DFT results

Q: What does transition-state theory on r2SCAN+rVV10 give for the reaction PH2* + H* → PH* + H2(g) (elimination from an adsorbed fragment; the group's H leaves with the other site's H) at two bonded surface atoms (Ga-PH2 and Sb-H) on otherwise clean GaSb(110) (1.58 nm² cell) (remark: not checked against measurements; a higher saddle may lie on the way)?
A: The base-10 logarithm of the barrier-crossing rate constant in s⁻¹ at 400 °C is 4.0, the base-10 logarithm of the barrier-crossing rate constant in s⁻¹ at 550 °C is 5.8 and the base-10 logarithm of the barrier-crossing rate constant in s⁻¹ at 700 °C is 7.1.

Task: estimate the r2SCAN result for an O atom (bonded to 3 Ga; 3.68 Å from the defect) (the higher in shift of 2 such) at an O vacancy holding two H (charge 0; as two H on metals; the missing O was bonded to 3 Ga; nearest metals Ga at 1.9 Å, Ga at 2.2 Å, Ga at 2.6 Å, Ga at 2.7 Å and Ga at 2.9 Å) in a-Ga2O3 (remark: not checked against measurements; a learned potential made the glass; with the core hole its sign may differ).
Answer: O 1s binding energy shift without final-state effects, relative to the O average in the defect-free film 0.24 eV and defect-induced initial-state shift in the O 1s binding energy of the same atom 0.01 eV

Task: estimate the HSE06 at r2SCAN's lattice result for a B–Ca defect pair (B_{Ga}–Ca_{Ga}) in GaN (gallium nitride) (charge -1, Cs symmetry, local vibrational mode: the 3rd highest of 8 found about its light atoms, mostly of atoms other than the defect's B) (remark: the structure may be metastable in r2SCAN).
Answer: harmonic frequency ω 825 cm⁻¹

Q: What does PBEsol on HSE06 geometries give for B on C's site next to Mg on Si's site in 4H-SiC in P63mc (4H polytype, charge -2, spin 1/2, on the quasi-cubic site of C and the quasi-cubic site of Si, about C3v symmetry, nucleus: C with 3 Si at 1.81 to 1.82 Å and 1 Mg at 2.07 Å, 3.43 Å from the atom with the most spin, mean of 3 alike)?
A: The isotropic ¹³C hyperfine coupling constant is 10.0 MHz, the ¹³C anisotropic hyperfine parameter b (A∥ = a + 2b) is 2.74 MHz and the Voronoi spin population of the atom is 0.028 electrons.

Q: What does PBEsol on rescaled r2SCAN geometries give for an unsupported (112) film with a thickness of 1.09 nm, made of tetragonal NbP (niobium phosphide) in I4_1md, No. 109 (10-atomic-layer slab with inequivalent surfaces, ordered Cl overlayer adsorbed on the Nb-terminated top at a coverage of 3.4 atoms nm⁻², current in the [1-10] direction at 300 K) (remark: not checked against measurements; functionals differ widely on its moments)?
A: The width-normalized ballistic conductance at ΔE_F = -0.2 eV is 1.68 G₀/nm, the width-normalized ballistic conductance at ΔE_F = -0.1 eV is 2.26 G₀/nm, the width-normalized ballistic conductance at ΔE_F = +0.1 eV is 3.53 G₀/nm and the width-normalized ballistic conductance at ΔE_F = +0.2 eV is 3.79 G₀/nm.

Q: What does r2SCAN molecular dynamics give for one impact of a neutral 25 eV Xe atom on clean Si(100)-p(2×2) with buckled dimers (incidence: normal, aim offset: 0.1 Å from the highest Si, impact parameters: 0.10 Å (Si, top) and 1.82 Å (Si, 1.4 Å below top), slab: 0 K, depth origin: highest host atom (negative = above)) (remark: one trajectory, not a mean)?
A: The distance between the projectile and the closest atom at time 1.3 fs is 4.18 Å, the distance between the projectile and the closest atom at time 11.6 fs is 3.56 Å, the distance between the projectile and the closest atom at time 22.4 fs is 2.93 Å, the distance between the projectile and the closest atom at time 33.4 fs is 2.38 Å, the distance between the projectile and the closest atom at time 45.1 fs is 2.06 Å and the distance between the projectile and the closest atom at time 47.6 fs is 2.06 Å.

Q: What does rev-vdW-DF2//r2SCAN+rVV10 give for the reaction CoCp(CO)2 → Co(C5H5)(CO)* + CO (neutral ligand's displacement) on α-cristobalite SiO2(101) with 4.9 single silanols per nm² (1.63 nm² cell) (remark: not checked against measurements)?
A: The transition-state energy relative to the adsorbed state is 1.90 eV, the transition-state energy relative to the separated reactants is 1.21 eV, the reverse activation barrier measured from the adsorbed final state is 0.01 eV and the effective energy barrier including the desorption step (largest climb from any state to any later state) is 2.21 eV.

Task: estimate the r2SCAN ΔSCF on r2SCAN+rVV10 geometries result for a surface Al atom (bonded to 3 N, and to Cl of the adsorbate; 1.8 Å below the adsorbate-free surface's top heavy atom; one of 2 alike) beside intact adsorbed BCl3 on AlN(0001) with 3/4 ML of F (1 ML = one per top-layer Al atom) (θ = 1.00 nm⁻²) (remark: its lab check passed, but had no case like this; the slab has an unscreened polarization field; a bond of the surface opens).
Answer: final-state component of the Al 2p3/2 CLS (referenced to the substrate line) 0.09 eV